Calculated properties

Within DFT-r2SCAN, the V_Ti–N complex in tetragonal titanium aluminide (TiAl) (space group P4/mmm) (2 Al and 3 Ti around the N atom, energy to form the vacancy counted, N<sub>2</sub> gas as the N source, removed Ti placed in a pure Ti reservoir) (remark: not checked against measurements; run without spin, though r2SCAN would give the crystal moments; a site further from the vacancy may bind it more) is found to have a solution energy (without zero-point energy) of -0.26 eV and a solution energy (with zero-point energy) of -0.25 eV.
Within rev-vdW-DF2 on r2SCAN+rVV10 geometries, one CO2 molecule in SiO<sub>2</sub> (amorphous, ordinary density, from bond switching) (min.-energy site, 1 cell, d(center–nearest atom) = 2.98 Å in pristine glass, min. contact d(O···O) = 2.85 Å) (remark: not checked against measurements; the glass is a bond-switching model) is found to have a solution energy (from the free gas, negative if bound) of -0.36 eV.
Within r2SCAN+rVV10, one HF molecule in C<sub>96</sub>H<sub>54</sub> model of a-C:H at 36 at% H (most favorable site in one cell, center to nearest glass atom 2.6 Å before insertion, shortest contact after insertion 1.90 Å for H–C) (remark: not checked against measurements; the glass is a bond-switching model) is found to have a solution energy (from the free gas, negative if bound) of -0.62 eV and a zero-point correction to the solution energy of 0.05 eV.
an extra Ga atom in amorphous SiO2 (charge +2, Fermi level at mid-gap, mean over cells' lowest sites) was studied in PBEsol on r2SCAN geometries (remark: not checked against measurements; a learned potential made the glass), where its solution energy (against bulk Ga) equals 3.97 eV and its solution energy (against a free Ga atom) equals 0.91 eV.
Within PBEsol on r2SCAN geometries, an extra Ru atom in amorphous SiOCN with 11% H (charge +3, Fermi level at mid-gap, mean over cells' lowest sites) (remark: not checked against measurements; the glass is a bond-switching model) is found to have a solution energy (against bulk Ru) of 9.26 eV and a solution energy (against a free Ru atom) of 1.50 eV.
A Si<sub>i</sub> center in cubic niobium metal (Nb) (space group Im-3m) was studied in PBEsol on r2SCAN geometries (remark: not checked against measurements), where its solution energy (against bulk Si) equals 1.64 eV.
an extra Ga atom in organosilicate glass (SiCOH) with one methyl group to each Si (charge +1, Fermi level at mid-gap, mean over cells' lowest sites) was studied in PBEsol on r2SCAN geometries (remark: not checked against measurements; the glass is a bond-switching model), where its solution energy (against bulk Ga) equals 1.57 eV and its solution energy (against a free Ga atom) equals -1.50 eV.
Within RPBE on r2SCAN geometries, Ni on C's site in Mo2C (space group Pbcn) (remark: not checked against measurements) is found to have a solution energy (against bulk Ni and diamond) of 3.80 eV.